DFT results

the reaction of adsorbed MoCl2 with adsorbed H to form adsorbed MoCl and adsorbed HCl on the Si-terminated (112) surface of MoSi2 in the tetragonal structure was studied in r²SCAN+rVV10//rev-vdW-DF2 (remark: the same calculation in rev-vdW-DF2 missed its lab check), where its activation barrier from the separately adsorbed reactants equals 1.94 eV.
Within optB88-vdW//rev-vdW-DF2, the reaction CH3C(O)2CHC(CH3)O* + O* → CH3C(O)2CHC(CH2)O* + OH* on Mo(110) (remark: the same calculation in rev-vdW-DF2 missed its lab check; the barrier may be too low, as DFT didn't follow the whole path) is found to have an activation barrier from the separately adsorbed reactants of 1.27 eV.
Within r²SCAN+rVV10//rev-vdW-DF2, the reaction Ti(CH3)2Cp2* + H* → Ti(CH3)Cp2* + CH4* on Si-terminated C54-TiSi2(111) (remark: the same calculation in rev-vdW-DF2 missed its lab check) is found to have an activation barrier from the separately adsorbed reactants of 0.97 eV.
Within rev-vdW-DF2, the reaction Al(C2H5)2* + TiCl4* → Al(C2H5)2Cl* + TiCl3* on Al-terminated Al3Ti(110) (remark: this method missed its lab check) is found to have an activation barrier from the separately adsorbed reactants of 0.52 eV.
Within rev-vdW-DF2, c-[CH(O)CHCHCHCH]* + O* → c-[CCH(O)CHCHCH]* + OH* on Ru(10-15) (remark: this method missed its lab check) is found to have an activation barrier from the separately adsorbed reactants of 1.56 eV.
Within r²SCAN+rVV10//rev-vdW-DF2, c-[C(CHCH2)CHCHCHCH]* + O* → c-[C(CHCH)CHCHCHCH]* + OH* on Rh(111) (remark: the same calculation in rev-vdW-DF2 missed its lab check; the slab's lower magnetic state isn't used) is found to have an activation barrier from the separately adsorbed reactants of 1.54 eV.
the elementary step CH2NCH2* + O* → CH2NCH* + OH* on Cu(111) was studied in r²SCAN+rVV10//rev-vdW-DF2 (remark: the same calculation in rev-vdW-DF2 missed its lab check), where its activation barrier from the separately adsorbed reactants equals 1.01 eV.
the reaction CCHCHC* + O* → CCHCC* + OH* on Co(0001) was studied in RPBE//rev-vdW-DF2, where its activation barrier from the separately adsorbed reactants equals 1.88 eV.
Within r²SCAN+rVV10//rev-vdW-DF2, the elementary step CH3NC(CH3)NCH* + O* → CH3NC(CH3)NC* + OH* on Ir(111) (remark: the same calculation in rev-vdW-DF2 missed its lab check) is found to have an activation barrier from the separately adsorbed reactants of 1.67 eV.
the elementary step WCl5* + Al* → WCl4* + AlCl* on W(110) was studied in rev-vdW-DF2 (remark: this method missed its lab check; only an estimate, as no saddle converged), where its activation barrier from the separately adsorbed reactants equals 0.06 eV.
Al(C2H5)3Cl* + RhCl2* -> Al(C2H5)2Cl* + Rh(C2H5)Cl2* on Al/Rh-terminated RhAl (110) was studied in rev-vdW-DF2 (remark: this method missed its lab check; the saddle is only one stage's, and another may be higher; DFT didn't follow the whole path), where its activation barrier from the separately adsorbed reactants equals 0.76 eV.
Within RPBE//rev-vdW-DF2, the surface reaction Ti(NH2)F4* + H* ⟶ Ti(NH2)F3* + HF* on the N/Ti-terminated TiN(100) slab (remark: a reactant or product has no intact minimum) is found to have an activation barrier from the separately adsorbed reactants of 1.44 eV.
the reaction AlH(CH3)2* + TiI4* → AlH(CH3)2I* + TiI3* on Al-terminated γ-TiAl(110) was studied in optB88-vdW//rev-vdW-DF2 (remark: the same calculation in rev-vdW-DF2 missed its lab check; an adsorbed state has a lower form, perhaps behind a barrier; close to its periodic image, so may depend on the cell's size; only an estimate, as no saddle converged; the top lies below the separated reactants or products), where its activation barrier from the separately adsorbed reactants equals -1.31 eV.
Al(N(CH3)2)2* + NiCl2* → Al(N(CH3)2)2Cl* + NiCl* on the Al/Ni-terminated NiAl(110) surface was studied in optB88-vdW//rev-vdW-DF2 (remark: the same calculation in rev-vdW-DF2 missed its lab check; a lower minimum lies just before the saddle; the top lies below the separated reactants or products), where its activation barrier from the separately adsorbed reactants equals -0.35 eV.
the Al(C2H5)2 + TaBr5 → Al(C2H5)2Br + TaBr4 reaction with all species adsorbed on Al-terminated Al3Ta(110) was studied in RPBE//rev-vdW-DF2 (remark: a lower minimum lies just before the saddle), where its activation barrier from the separately adsorbed reactants equals 0.23 eV.